Calculations on the (11-20) facet of iridium silicide Ir3Si2 [P-3m1, #164] (7.9 Å thick layer) with DFT-HSE06 yield a density of states within about 0.2 eV of the Fermi level of 0.407 states/eV per atom.
Calculations on a neutral Pd monovacancy (site 3 of 3) in intermetallic Pd5Au2Ag [Pbam, #55] (32-atom simulation cell) with HSEsol yield a density of states within about 0.4 eV of the Fermi level of 0.623 states/eV per atom.
With DFT-r2SCAN, we obtain for the (100) facet of intermetallic Zr2Pt2Ga [C2/c, #15] (4.4 Å thick layer) a surface energy of 1.79 J/m2.
Calculations on a neutral Sc monovacancy (next to 12 Cu, 1 Pd and 3 Sc) in intermetallic Sc3PdCu8 [P3m1, #156] (36-atom simulation cell) with DFT-PBEsol yield a density of states within about 0.4 eV of the Fermi level of 0.608 states/eV per atom.
With HSE03, we obtain for the (001) facet of scandium platinum germanide ScPtGe [Pnma, #62] (11.1 Å thick layer) (remark: doubtful) a density of states within about 0.2 eV of the Fermi level of 0.408 states/eV per atom.
With DFT-r2SCAN, we obtain for a Br dopant on a Se site in NaCl-type CdSe (1/16 substitution) a substitution energy of -0.61 eV.
Calculations on a neutral S monovacancy (next to 2 Cd and 4 Mg) in Mg2Cd2S3Se [Cmmm, #65] (32-site supercell, all Δμ = 0 relative to the elemental phases) with DFT (LDA) (remark: doubtful: it includes the strain energy of another functional's geometry) yield a formation energy of 3.71 eV.
Calculations on the (110) surface of Li2ZnGeO4 [Pmn21] (8.2 Å film) with DFT-HSE06 yield an electron affinity of 2.23 eV.
Calculations on the hafnium indium antimonide Hf6In5Sb [Cmmm, #65] with PET-OMat-S (machine-learned potential) yield a shear modulus (Hill average) of 39.07 GPa, a Young's modulus (Hill average) of 103.2 GPa, a Poisson's ratio (Hill average) of 0.321, a longitudinal speed of sound in a polycrystal of 3.635 km/s, a transverse speed of sound in a polycrystal of 1.867 km/s and an elastic Debye temperature of 222.8 K.
With DFT-PBEsol, we obtain for Mg2Zn8Se8TeS [C2, #5] (remark: doubtful: it relaxed to a cell whose proportions differ from the given one's by over 8%) an energy of mixing from MgZn4Se4Te and MgZn4Se4S in the Imm2 structure of 0.772 meV/atom.
Calculations on K4BeP2 [R-3m] with HSEsol yield a theoretical band gap of 1.73 eV.
With rVV10, we obtain for a vanadium dopant on a Mo site (next to 6 S) in Mo3ReS6Se2 [Imm2, #44] (1/6 substitution) a density of states within about 0.4 eV of the Fermi level of 0.318 states/eV per atom.
With BEEF-vdW, we obtain for L12 Pt3Pb [Pm-3m] a density of states within about 0.4 eV of the Fermi level of 0.375 states/eV per atom, a shear modulus (Hill average) of 42.76 GPa, a Young's modulus (Hill average) of 117.1 GPa, an elastic constant C11 of 189.5 GPa, an elastic constant C12 of 129.7 GPa and an elastic constant C44 of 54.31 GPa.
With WC, we obtain for tetragonal BaTiO3 [P4mm] a theoretical widest gap near the Fermi level of 1.844 eV and a theoretical gap between filled and empty levels of 1.844 eV. In the lab, it shows a band gap of 3.3 eV (tetragonal).
With DFT-r2SCAN, we obtain for a Sb dopant on a Pt site in platinum telluride PtTe [P6_3/mmc, #194] (1/16 substitution) a density of states within about 0.4 eV of the Fermi level of 0.491 states/eV per atom.
With DFT-PBEsol, we obtain for the (110) facet of intermetallic Pd7Al3 [C2/m, #12] (15.4 Å thick layer) a work function of 4.73 eV.
Calculations on a neutral Si monovacancy in tantalum silicide Ta3Si2 [P4/mbm, #127] (Si-rich limit, 30-atom supercell) with DFT-r2SCAN yield a formation energy of 1.82 eV.
With GW (G0W0@r2SCAN), we obtain for Mg3BeGe4P8 [C2, #5] a median energy of the optical transitions of 5.367 eV.
With r2SCAN+D3(BJ), we obtain for Sb2Se5 [C2/m, #12] a volume of 32.6 Å³/atom.
Calculations on intermetallic CeRhPb [P-62m, #189] with DFT-HSE06 yield a net magnetic moment of 0.33 μB/atom.
Calculations on the (0001) facet of intermetallic Sc4Rh2Ga [R-3m, #166] (21.8 Å thick layer) with HISS yield a theoretical band gap of 0.00 eV.
With DFT-r2SCAN, we obtain for the (11-20) facet of intermetallic Fe5Pt [R-3m, #166] (7.7 Å thick layer) (remark: not the ground state) a net magnetic moment of 2.56 μB/atom.
With r2SCAN+rVV10, we obtain for the (11-20) facet of rubidium magnesium chromium fluoride RbMgCrF6 [P312, #149] (5.2 Å thick layer) a net magnetic moment of 0.33 μB/atom.
Calculations on a neutral In vacancy in Ti3Ir4In [P4/mmm] (32-atom cell, from the pure elements) with DFT-HSE06 (remark: doubtful: it includes the strain energy of another functional's geometry) yield a formation energy of 2.06 eV.
Calculations on Pt8Al [I4/mmm] with MEAM (force field) yield a bulk modulus of 283 GPa.
With r2SCAN+rVV10, we obtain for 2H-VS2 [P6_3/mmc, #194] a net magnetic moment of 0.32 μB/atom.
Calculations on the (001) surface of Ag2Cu7 [I4/mmm] (15.2 Å film) with DFT (LDA) yield a work function of 4.87 eV.
With DFT-PBEsol, we obtain for a neutral Si-on-Sc antisite in scandium platinum aluminum silicide Sc2Pt4AlSi3 [P-4m2, #115] (40-atom simulation cell) a density of states within about 0.4 eV of the Fermi level of 0.494 states/eV per atom.
Calculations on Ni substituting for Ga in AgCd2GaS4 [Pmn21] (1 in 4) with PBE0 yield a theoretical widest gap near the Fermi level of 1.902 eV, a theoretical gap between filled and empty levels of 1.902 eV, a net spin moment of the cell of 3 μB and a largest spin moment on one atom of 1.714 μB. Experiment gives undoped AgCd2GaS4 (orthorhombic, Pmn21) an optical gap of 2.15 eV (300 K).
Calculations on the barium zinc oxide BaZnO2 [Pna2_1, #33] with DFT-HSE06 yield a theoretical smallest direct gap of 3.907 eV.
With DFT-r2SCAN, we obtain for the (110) surface of V2In [I4/mmm] (6.7 Å film) a mean distance to the nearest neighbour of 2.495 Å, a distance between the film's outermost nuclei of 5.031 Å and a shortest distance between two atoms of 2.329 Å.
Calculations on a neutral Zr vacancy (4-fold site) in Zr3SiO8 [I-42m] (24-atom cell, from the pure elements) with BLYP (remark: doubtful: it includes the strain energy of another functional's geometry) yield a formation energy of 15.64 eV.